With MACE-MPA-0 (machine-learned potential), we obtain for TiNbO₄ (Imm2) a volume of 18.8 Å³/atom.